Task: estimate the CCSD(T)//ωB97X-D3(BJ) result for gaseous B(SiH3)Cl2 (name: dichloro(silyl)borane) (remark: not checked against measurements).
Answer: vertical ionization energy 10.68 eV, adiabatic ionization energy 9.76 eV, vertical electron affinity 0.36 eV, adiabatic electron affinity 0.77 eV and anion vertical detachment energy 1.24 eV

Q: What does HSE06-D3(BJ)//r²SCAN+rVV10 give for the ligand transfer O* + SO2Cl2 → O-SO2Cl* + Cl*, which hands Cl to a top Hf atom (originally bonded to 6 O) on clean (1̄11)-oriented slab of monoclinic HfO₂ (periodic surface cell, 1.31 nm² in area) (remark: not checked against measurements)?
A: The adsorption energy before reaction (negative if bound) is -1.09 eV.

Task: estimate the transition-state theory on rev-vdW-DF2//r²SCAN+rVV10 result for MoCl5 adsorbed on a full inhibitor layer of ethanol (bound by EtOH + OH* → C2H5O* + H2O; 4.7 per nm²) on amorphous Ta2O5 with 4.7 OH per nm² (1.27 nm² cell, gas at 10 Pa) (remark: not checked against measurements; it binds more strongly between the inhibitors; one patch of a glass that a learned potential made; rates may be too high at low temperature; the slab has a lower form; with estimated vibrations).
Answer: log10 of the equilibrium fractional coverage by the intact molecule, ignoring reactions (400 °C) -10.0

Task: estimate the a collision-limit estimate on ωB97M(2)//PBE0-D3(BJ) with Lindemann falloff result for the gas-phase reaction Ni(dmap)2 → Ni(CH3NCH2CH(CH3)O)(dmap) + CH3 (dmap: 1-dimethylamino-2-propoxide) (remark: not checked against measurements; a ground state's spin is unsure).
Answer: log10 of an upper bound on the rate constant in s⁻¹ (300 °C, in 100 Pa of N2) -6.0